First-principles data

| formula | case | functional | remark | result |
|---|---|---|---|---|
| gas-phase reaction Ru(chd)(CO)2 + C6H5OH → RuH(OC6H5)(chd)(CO)2 | second reactant: a molecular model of a phenolic hydroxyl; surface modeled: an oxidised carbon mask, or a resist; chd: 1,3-cyclohexadiene | transition-state theory with Eckart tunneling on ωB97M-V//ωB97X-D3(BJ) | not checked against measurements | common logarithm of the high-pressure limiting rate coefficient in cm³ molecule⁻¹ s⁻¹ at 100 °C -26.0; common logarithm of the high-pressure limiting rate coefficient in cm³ molecule⁻¹ s⁻¹ at 200 °C -24.0; common logarithm of the high-pressure limiting rate coefficient in cm³ molecule⁻¹ s⁻¹ at 300 °C -22.7; common logarithm of the high-pressure limiting rate coefficient in cm³ molecule⁻¹ s⁻¹ at 400 °C -21.7 |
| Si vacancy on Ni/Si-terminated δ-Ni2Si(001) | lowest-energy termination, no surface reconstruction | RPBE + transition-state theory with r²SCAN vibrations | the same calculation in r2SCAN missed its lab check on pure metals' adatoms; its lowest form is Si vacancy plus Ni vacancy plus Ni adatom; a lower form of the defect may exist; may not be converged with the cell's size; this ideal face wouldn't be stable in equilibrium | decimal logarithm of the defect diffusivity in cm²/s for surface migration along [010] at 300 °C -9.1 |
| t-phase HfO2 (space group P42/nmc) with 25 cation% Zr | zero external stress, random alloy modelled by one Hf24Zr8O64 SQS | DFT (LDA) | the same calculation in r2SCAN+rVV10 missed its lab check | E − E_Pca2_1 53.7 meV per formula unit |
| w-CoO(0001) with a bridging OH density of 5.7 × 10¹⁴ cm⁻² (Co native oxide model) | reaction RuCp2 → Ru(C5H5)* + C5H5* (RuCp2 = bis(cyclopentadienyl)ruthenium), lateral cell area 1.40 nm², under 10 Pa of gas | transition-state theory on r²SCAN+rVV10 | this method missed its lab check on sticking probabilities; a lower path may exist; the product can fall back, so it assumes a further step that takes 1 s; the saddle covers only part of the step; with estimated vibrations | log10 of the net turnover frequency in s⁻¹ at 150 °C, neglecting competing reactions -19.4; log10 of the net turnover frequency in s⁻¹ at 250 °C, neglecting competing reactions -18.2; log10 of the net turnover frequency in s⁻¹ at 350 °C, neglecting competing reactions -17.4; log10 of the net turnover frequency in s⁻¹ at 450 °C, neglecting competing reactions -16.8 |